Task: estimate the DFT-HSE06 result for Na10Pd5S9O [P1] (well-separated dopants).
Answer: d_min(O–O) 4.621 Å

Q: What does DFT-r2SCAN give for Ga4Al4ON7 [Cm] (dopants close together)?
A: The d_min(O–O) is 3.001 Å.